[PBEsol] tungsten carbide (P-6m2, no. 187), random distribution of O on the C sublattice, defect-to-lattice-site ratio 5.9:100, corresponding to 12% of the carbon positions: typical nearest-neighbour O–O separation = 2.87 Å, typical distance d(O–C) to the closest C atom = 2.82 Å, typical distance d(O–W) to the closest W atom = 2.20 Å, typical nearest-neighbour C–C separation = 2.83 Å, typical distance d(C–W) to the closest W atom = 2.17 Å, typical nearest-neighbour W–W separation = 2.81 Å
[r²SCAN] alpha-quartz silicon dioxide, native silicon interstitial (Siᵢ), lowest-energy configuration for each charge state (remark: a doubtful state; not checked against measurements): charge-state transition level (2+/+) referenced to the VBM = 2.91 eV